DFT results

With PBE, we obtain for Sc3InN4 in C2/m (C2/m order with 46% unlike pairs) (remark: doubtful: it includes the strain energy of another functional's geometry) an energy difference ΔE with respect to the C2/m arrangement having 42% dissimilar-atom pairs of 7.664 meV per atom.